Simulation summary

Cl-covered Si(100)-p(2×1) with all dimers doubly occupied (one Cl per dimer Si), surface Si atom (bonded to 3 Si, and to C of the adsorbate; 1.9 Å below the adsorbate-free surface's top heavy atom) beside reacted ZnMe2 (split into CH3ClZn (with Cl from the slab, with no bond to the surface) and CH3 (on Si)), θ = 0.85 nm⁻²
functional: r2SCAN on r2SCAN+rVV10 geometries
remark: other products may be lower
net Bader charge of the silicon atom in the ground state: 0.94 e
Si Bader charge (core-hole state, incl. hole charge): -0.65 e

amorphous phase of In-Ga-Zn-O with 2:3:1 cation stoichiometry, Ga atom (bonded to 5 O at 1.83 to 2.04 Å), melt-quench model no. 5, without defects
functional: r2SCAN meta-GGA
remark: such values missed their lab check; a learned potential made the glass
nuclear quadrupole coupling constant C_Q of ⁷¹Ga: -13.2 MHz
electric field gradient asymmetry parameter: 0.49

zinc-blende GaAs [F-43m], Be on Ga's site, in its lowest form at each charge
functional: DD-r2SCAN
isotropic elastic dipole in charge state -1 with the Fermi level at the VBM (positive for lattice expansion): -5.8 eV

polar orthorhombic (Pca21) HfO2 with Ca on 3.12% of the cation sites, compensating vacancies on 1.56% of the O sites and uncompensated vacancies on 3.12% of the O sites, stress-free, one quasi-random Hf31CaO61 cell, uniform polarization reversal with oxygen crossing the cation planes, through Pbcm
functional: r2SCAN+rVV10
mean anion travel with respect to the cation sublattice: 0.711 angstrom
effective charge per anion over the polarization reversal path: -2.03 e

crystalline SiGe (F-43m) containing 6.25 Zn_Ge impurities per hundred Ge sites (1.5×10²¹ cm⁻³), non-SOC calculation, ordered alloy host at its undoped r2SCAN lattice constants, periodic neutral impurity array
functional: TASK on r2SCAN geometries
remark: not checked against measurements
cell volume times rms matrix element of the dopant potential between valence states separated by 0.80 Å⁻¹ and lying 0.36 eV from the band edge: 180 eV Å³

gaseous Pd(OH)(hfac), name: (hexafluoroacetylacetonato)(hydroxo)palladium
functional: ωB97M-V without VV10//ωB97X-D3(BJ)
permanent dipole moment (PDM): 1.01 D

the reaction CHCCHC* → CCHCC* + H* on Al/Ru-terminated RuAl(110)
functional: optB88-vdW//rev-vdW-DF2
remark: not checked against measurements
energy change of the surface reaction, each species adsorbed on its own: 0.05 eV

wurtzite GaN doped with 25% Cr on the cation sites, zero external stress, random alloy modelled by one Ga36Cr12N48 SQS
functional: DFT (PBEsol)
remark: not checked against measurements
lattice parameter a: 3.185 angstrom
c lattice parameter: 5.171 angstrom

inward transport of S at the Si-terminated hexagonal MoSi2(10-11) surface, S at 1.4 at./nm², from its strongest binding site on the surface to its strongest within 2.15 Å below it
functional: RPBE on rescaled rev-vdW-DF2 geometries
remark: not checked against measurements; the saddle leads to a state with a displaced host atom
ZPE-uncorrected overall barrier: 5.36 eV

t-phase ZrO2 (P42/nmc) with 6.25% Tm (cation-site basis) and 1.56% compensating O vacancies (O-site basis), zero external stress, random alloy modelled by one Zr30Tm2O63 SQS
functional: r2SCAN meta-GGA
remark: not checked against measurements; 4f levels left out
computed VBM–CBM gap (counting any defect levels): 4.54 eV

Sb-substituted AlN in the layered hexagonal phase, kept flat, with Sb at 4.17% cation-site occupancy, zero external stress, random alloy modelled by one Al46Sb2N48 SQS
functional: DFT (PBEsol)
remark: not checked against measurements
lattice parameter a: 3.332 angstrom
c lattice parameter: 4.209 angstrom

initially clean ZrN(100) after adsorption of 1.2 O atoms per nm², removal of one surface atom as ZrO(g), cell area 0.84 nm²
functional: r2SCAN+rVV10
remark: not checked against measurements; a rebuilt layer, which a real surface needn't reach; an upper bound
removal energy at the easiest site found, with any ligands taken from the surface: 7.31 eV

H3PO4-facilitated water attack on cluster-modeled SiBN (Si(NH2)3-NHBH2) with Si-N bond rupture in an aqueous medium, explicit solvation by 3 further H2O, 1 mol dm⁻³ etchant, by an associative mechanism
functional: LC-ωPBE-D3(BJ)/SMD//B3LYP-D4
remark: this method missed its lab check; probably overstates the barrier, as another protonated group would leave first; ωB97M-V's Si-N barriers are far below those from measured etch rates
Gibbs free energy barrier at 25 °C (largest rise from the reactants or any preceding minimum, including off-path minima): 98.3 kJ/mol
log10(k_Eyring/s⁻¹) per bond at 25 °C with 1 mol/L etchant: -4.4

pristine GaN(10-10), band of the umbrella of CH3 bonded to N (mixed with the antisymmetric deformation of CH3 bonded to N; antisymmetric deformation of CH3 bonded to Si; the higher in wavenumber of 2 such; one mode per cell) at the reacting site after the step SiMe3(NMe2) → SiMe3* + NMe2*, simulation cell of 1.0 nm²
functional: DFT (PBEsol)
remark: not checked against measurements; the product may have lower forms; rough, from few k-points
IIR per cell (in-plane, x + y): 14 km/mol

α-cristobalite SiO2(101) with 4.9 single silanols per nm², reaction O-AlMe2* + H2 → O-AlHMe* + CH4 (co-reactant's ligand exchange; following O-H* + AlMe3 → O-AlMe2* + CH4; the grafted Al is bonded to one O and one OH of the surface), 1.63 nm² cell
functional: HSE06-D3(BJ)//r2SCAN+rVV10
remark: r2SCAN+rVV10 missed its lab check on barriers; includes a rearrangement after desorption
overall barrier height including desorption, max(Ej − Ei) over all states i and later states j: 1.69 eV

Si2H6* → SiH3SiH2* + H* step on Si-terminated NbSi2(10-12) at a N(CH3)2 precoverage of 3.9 nm⁻², A = 1.53 nm²
functional: rev-vdW-DF2
remark: not checked against measurements; the layer rearranges into a higher form than its reference, and a lower one may exist; an adsorbed state may be short-lived; the surface itself rearranges
energy change of the surface reaction, each species adsorbed on its own: -0.99 eV

a 4-atom Zn cluster on W(110), with half a layer of O in threefold hollows (2×1), lowest form found, unreacted with the surface
functional: r2SCAN+rVV10
remark: this method missed its lab check; a larger cell may hold a lower, longer shape; the flat form isn't level
binding energy per atom relative to isolated adatoms (positive = bound): 0.18 eV
single-atom removal energy, referenced to an isolated adatom on the surface: -0.07 eV
energy per atom above the bulk-metal reference: 0.37 eV
average binding energy per atom of the supported cluster, free-atom reference (positive = bound): 1.31 eV
E_2 + E_2 − EN (adsorbed clusters, N the total number of atoms): -0.02 eV

[Bi(C5H7O2)(OH)(H2O)2]+ in aqueous media, roughly square pyramidal, singlet, ligand bound by 2 carbonyl O; ligand, in any protonation state: acetylacetonate
functional: B3LYP-D4/C-PCM with 12 explicit outer waters
average Bi–O_carbonyl distance: 2.308 angstrom
average bismuth–hydroxide bond distance: 2.138 angstrom
d_avg(Bi–OH₂): 2.516 angstrom
count of donated hydrogen bonds to outer-sphere water: 5
nHB accepted from outer-shell waters: 5

Mn substituting for Ni at the Σ7 (321)[-111] symmetric tilt grain boundary in CsCl-type NiAl, 3.26 solute atoms per nm²
functional: PBEsol + Landauer transport
remark: the same calculation in r2SCAN missed its lab check on pure metals' clean boundaries; the functionals differ widely on the added resistance; what a magnetic solute adds depends strongly on the functional; may not be converged
added area-specific resistance vs. the undoped boundary: 0.109 fΩ m²
RA product: 0.818 fΩ m²
average reflection probability R: 46.2 %
Landauer conductance per unit cross-sectional area: 0.5647 ×10¹⁵ S/m²

initially clean α-Al2O3(1-102) surface after adsorption of 6.6 HBr molecules per nm², cell area 1.22 nm²
functional: r2SCAN+rVV10
remark: a rebuilt layer, which a real surface needn't reach
mean Bader charge of added H bonded to 1 O: 0.62 e
mean length of the H-O bonds formed by added H with O coordination number 1: 0.988 angstrom

beta-Ga2O3 [C2/m], C on O's site next to a vacancy of O, on the O site with 3 Ga neighbours at a mean 1.91 Å and the O site with 4 Ga neighbours at a mean 2.01 Å, net spin 0 μB at charge 0 and 1 μB at charge -1
functional: r2SCAN meta-GGA
remark: one charge is never the lowest (negative U); such energies were too low in their lab check
vertical photoionization energy for electron emission from charge state -1: 1.67 eV

sphalerite-type AlN with Ga and Y occupying 4.17% and 4.17% of the cation sublattice, respectively, zero external stress, random alloy modelled by one Al44Ga2Y2N48 SQS
functional: HSE06 on r2SCAN+rVV10 geometries
remark: not checked against measurements
valence band edge relative to the wurtzite VBM, with levels aligned at the anions: -0.04 eV
CBM offset from the wurtzite phase with alignment at the anions: -0.92 eV

amorphous Sc2O3, one triplet O2 molecule, at one cell's bottleneck, centred 1.96 Å from the nearest atom of the undisturbed glass, closest contact O to O 2.02 Å
functional: transition-state theory on r2SCAN+rVV10
remark: not checked against measurements; a learned potential made the glass; bonds of the glass change; the search can miss sites where the gas takes an electron or reacts; for the intact gas, which may also react with the glass; the gas is partly an ion, which semilocal DFT favours; some of the gas's spin passes to the glass; a lower path may be missing; uncertain by an order of magnitude or more; a real film may be far more permeable
log₁₀ gas permeability in mol·m/(m²·s·Pa), that cell, dilute limit, 25 °C: -86.9
log₁₀ gas permeability in mol·m/(m²·s·Pa), that cell, dilute limit, 200 °C: -60.8
log₁₀ gas permeability in mol·m/(m²·s·Pa), that cell, dilute limit, 400 °C: -47.6

MFM capacitor at V = 0 (film: Pca21 Hf0.5Zr0.5O2 (001), both electrodes: Mo (110)), 8 cation planes thick, ordered alloy, bcc Mo strained to fit the film, single domain, polarization counted from cubic fluorite, with Sn in place of all the outermost cations at its top interface, polarized away from the top interface
functional: RPBE on r2SCAN+rVV10 geometries
remark: not checked against measurements; an interface reacted
electron barrier shift ΔΦe at the upper interface (nonstoichiometric minus stoichiometric): 0.79 eV

wurtzite AlN(0001) film sandwiched between O-terminated RuO2(101) electrodes under short-circuit conditions, 8 cation planes thick, rutile RuO2 strained to fit the film, single domain, polarized from bottom to top, with one N moved from the film's outermost layer into the electrode at the top interface, one per 50 Å², neutral cell, planes counted from the interface that the polarization points away from
functional: r2SCAN+rVV10
remark: not checked against measurements; an electrode reconstructed
defect-induced band shift in cation layer 1 with respect to the Fermi level: -0.04 eV
defect-induced band shift in cation layer 2 with respect to the Fermi level: -0.09 eV
defect-induced band shift in cation layer 3 with respect to the Fermi level: -0.15 eV
defect-induced band shift in cation layer 4 with respect to the Fermi level: -0.21 eV
defect-induced band shift in cation layer 5 with respect to the Fermi level: -0.26 eV
defect-induced band shift in cation layer 6 with respect to the Fermi level: -0.33 eV

amorphous InGaZnO4 quenched at 3 K/ps, Zn atom (bonded to 3 O and 1 H; to 4 O without the defect; 1.65 Å from the defect) at an O vacancy holding one H (charge -1; as H on metal; the missing O was bonded to 2 In and 1 Zn; nearest metals In at 1.8 Å, In at 1.9 Å, Zn at 2.2 Å, Ga at 3.3 Å and Zn at 3.5 Å)
functional: LAK on r2SCAN geometries
remark: such values missed their lab check; a learned potential made the glass; it may ionize in a larger cell; metals trap two of the electrons, and in HSE06 such forms are almost never as stable as charge +1; the sign means little, as η is near 1
zinc-67 quadrupolar coupling C_Q: -28.0 MHz

wurtzite AlN [P63mc], Mn on Al's site, charge 0, spin 2, about C3v symmetry, nucleus: Mn with 4 N at 1.91 to 1.99 Å, part of the defect and with the most spin
functional: DD-PBE0 on HSE06 geometries
remark: transition-metal guests' couplings missed their lab check; the orbital term is left out, and may be large
isotropic hyperfine constant a of ⁵⁵Mn: -102 MHz
A_aniso(⁵⁵Mn) (A∥ = A_iso + 2A_aniso): -31.9 MHz

a 2-atom Ni cluster on hydroxylated monoclinic HfO2(-111), with 2.3 terminal OH and 2.3 bridging OH per nm², unreacted with the surface
functional: r2SCAN+rVV10
remark: this method missed its lab check; the heaped form may be barely stable, or a saddle
energy of the non-flat (heaped or upright) geometry referenced to the flat-lying geometry: 1.53 eV

Si2H6* → 2 SiH3* step on Mo(110) bearing an adlayer of 1.7 (CH3)3CN/nm², A = 1.75 nm²
functional: harmonic transition-state theory on optB88-vdW//rev-vdW-DF2
remark: the same calculation in rev-vdW-DF2 missed its lab check on clean surfaces' barriers; an adsorbed state may be short-lived; only a state on top of the layer, and a chemisorbed one may have been missed; it may split as it lands; the path may rise further; only an estimate, as no saddle converged; further bonds break past the saddle
log10 k_fwd (s⁻¹) at 200 °C: 5.9
log10 k_fwd (s⁻¹) at 300 °C: 6.7
log10 k_fwd (s⁻¹) at 400 °C: 7.3

reaction Ti(CH3)Cl3* + H* → TiCl3* + CH4* on Al-terminated γ-TiAl(110) precovered with 8.8 H per nm², A = 1.37 nm²
functional: harmonic transition-state theory on RPBE//rev-vdW-DF2
remark: may be too fast, as any rise to the separated fragments isn't counted
log10 of the forward rate constant in s⁻¹ at 200 °C, per site at unit coverages: 4.5
log10 of the forward rate constant in s⁻¹ at 300 °C, per site at unit coverages: 6.1
log10 of the forward rate constant in s⁻¹ at 400 °C, per site at unit coverages: 7.2

CH3CH2I* → CH2CH2I* + H* on Ir(111) precovered with 2.9 CH2CHCH2/nm², A = 1.03 nm²
functional: RPBE//rev-vdW-DF2
remark: the layer rearranges into a higher form than its reference, and a lower one may exist; any barrier to entering the layer is left out; further bonds break past the saddle; the top lies below the separated reactants or products
apparent activation energy relative to the gas-phase reactant: 1.33 eV

amorphous In-Ga-Zn oxide (In:Ga:Zn = 5:1:6), O atom (bonded to 3 In and 1 Zn; 3.24 Å from the defect) at an O vacancy (charge +2; the missing O was bonded to 2 In and 2 Zn; nearest metals Zn at 2.2 Å, In at 2.2 Å, Zn at 2.6 Å, In at 2.6 Å and Ga at 3.3 Å)
functional: r2SCAN meta-GGA
remark: such values missed their lab check; a learned potential made the glass
electric quadrupole coupling constant C_Q of the O-17 nucleus: 3.80 MHz
electric field gradient asymmetry parameter: 0.34